DFT results

Within RPBE//r2SCAN+rVV10, the reaction GeCl3* → GeCl2* + Cl* (decomposition of an adsorbed fragment; the group's Cl moves to a surface Ge atom that is two bonds from its site, and its Ge atom bonds to a surface Ge atom that is two bonds from its site) at the two atoms of one dimer (Ge-GeCl3 and Ge-Cl) on otherwise bare Si(001)-2×1 with a single-atomic-layer Ge termination (lateral cell area of 2.36 nm²) (remark: not checked against measurements; a state with two lone dangling bonds may have a lower, spin-polarized form) is found to have a reaction energy of 0.10 eV.

Within PBE0-D3(BJ) on r2SCAN+rVV10 geometries, the reaction Y-O + HBr → Y-Br + H-O of one molecule with one Y-O bond in amorphous Y2O3 (at one 2.28 Å bond picked for a low transition state and for a low product, with the attacked Y bonded to 5 O, and the leaving O to 4 Y at angles of 92°, 92° and 132° to the bond) (remark: the same calculation in r2SCAN+rVV10 missed its lab check on reaction energies; a learned potential made the glass; other bonds change too; the search is unsure in glasses with a metal; the molecule falls apart with no barrier; the attacked bond doesn't fully break; includes a lasting rearrangement of the glass) is found to have a reaction energy (from the free gas and the empty glass, negative if favourable) of -2.07 eV.

Within r2SCAN+rVV10//rev-vdW-DF2, HCOOH* dissociation to CHOH* + O* on F/Ru(0001) with 11.8 F atoms/nm² (lateral cell area: 1.02 nm²) (remark: not checked against measurements) is found to have a reaction energy (each species adsorbed separately) of 1.00 eV.

the surface reaction CNH_ads → CN_ads + H_ads on Ti$_{5}$Si$_{3}$(0001), Si/Ti termination was studied in optB88-vdW//rev-vdW-DF2 (remark: not checked against measurements; the program warned about an electronic state; an adsorbed atom has sunk below the surface), where its reaction energy (each species adsorbed separately) equals -1.01 eV.

Within r2SCAN+rVV10//rev-vdW-DF2, the reaction RuO2* → RuO* + O* on Al/Ru-terminated RuAl(110) (remark: this method puts whole depositions too far uphill; the slab's lower magnetic state isn't used) is found to have a reaction energy (each species adsorbed separately) of -0.18 eV.

the Hf(NH$_{3}$)Cl$_{2}$*-to-Hf(HCl)(NH$_{2}$)Cl* step over the Hf/N-terminated HfN(100) facet was studied in optB88-vdW//rev-vdW-DF2 (remark: this method puts whole depositions too far uphill), where its reaction energy (each species adsorbed separately) equals 1.57 eV.

the reaction SiH3CH3* → CH3* + SiH3* on Si-terminated PtSi(011) (axes b < a < c) precovered with 3.8 CH2CHCH2 per nm² (lateral cell area: 1.58 nm²) was studied in rev-vdW-DF2 (remark: not checked against measurements), where its reaction energy (each species adsorbed separately) equals -0.49 eV.

the reaction Mo(cyclo[CCHCHCHCH])* → Mo* + cyclo[CCHCHCHCH]* on Mo/Si-terminated tetragonal MoSi2(110) was studied in rev-vdW-DF2 (remark: this method puts whole depositions too far uphill), where its reaction energy (each species adsorbed separately) equals 1.36 eV.

Within r2SCAN+rVV10, the etch step (*N)2(*NH)Si(CF3) + HF(g) + H2O(g) → (*N)2SiF(CF3) + *NH2 + H2O(g) (HF breaking the Si-N back bond (to *NH), with H2O as the proton's relay) on (0001) surface of β-Si$_{3}$N$_{4}$ terminated by NH$_{2}$ (6.0 nm⁻²) and NH (6.0 nm⁻²) (1.50 nm² slab model) (remark: not checked against measurements; the path runs on past a lower adduct) is found to have a reaction energy (from the separated reactants to the separated products) of 1.20 eV, a reaction energy (from the separated reactants to the adsorbed products, before desorption) of 0.75 eV and a desorption energy of the gaseous product of 0.45 eV.

The reaction O-H* + Hf(NMe2)4 → O-Hf(NMe2)3* + HNMe2 (first ligand exchange) on hydroxylated rutile SnO$_{2}$(110) with 4.7 terminal OH and 4.7 μ-OH per nm² (lateral cell area of 1.29 nm²) was studied in RPBE//r2SCAN+rVV10 (remark: not checked against measurements; a structure isn't fully relaxed; charge probably enters the slab's conduction band, so it's sensitive to the k-mesh and method; sensitive to the slab's thickness), where its reaction energy (from the separated reactants to the separated products, at the best site found) equals -0.38 eV.

Within optB88-vdW//rev-vdW-DF2, CH$_{3}$CH$_{2}$I* dissociation to C$_{2}$H$_{5}$* + I* on O/Mo(110) with 10.7 O atoms/nm² (lateral cell area: 1.12 nm²) (remark: not checked against measurements; the layer has a lower arrangement that the search missed) is found to have a reaction energy (each species adsorbed separately) of -1.25 eV.

the surface reaction Si$_{2}$H$_{6}$* → SiH$_{3}$SiH$_{2}$* + H* on CoSi (100), Co/Si-terminated, carrying 1.9 EtCp per nm² beforehand (lateral cell area: 1.56 nm²) was studied in r2SCAN+rVV10//rev-vdW-DF2 (remark: not checked against measurements; it may split as it lands; the slab's lower magnetic state isn't used), where its reaction energy (each species adsorbed separately) equals -0.59 eV.